Calculated properties

Calculations on VRh2Au2 (I4/mmm) with r²SCAN yield a nearest neighbours (V–Rh) of 2.57 Å and a nearest neighbours (Au–Au) of 2.80 Å.